Calculated properties

Mg₃GeSb₄(BF₄)₄F₁₈ (R3)
functional: r2SCAN+rVV10
average volume per atom: 12.9 A^3/atom

monoclinic AlNbO4 (C2/m)
functional: r²SCAN
average volume per atom: 11.8 A^3/atom

HfGeS₄ (C2/m)
functional: r²SCAN
average volume per atom: 24.5 A^3/atom

V₂Co₃Sn₂ (R3m)
functional: r²SCAN
average volume per atom: 14.5 A^3/atom

Ag2AuSn5P6 (Cm)
functional: r²SCAN
average volume per atom: 23.1 A^3/atom

CaNi2Si2 (I4/mmm)
functional: r2SCAN+rVV10
average volume per atom: 15.0 A^3/atom

CdGa₁₈P₁₈S (R3)
functional: r2SCANh
average volume per atom: 20.4 A^3/atom

CoGaO₃ (C2/m)
functional: r²SCAN
average volume per atom: 9.7 A^3/atom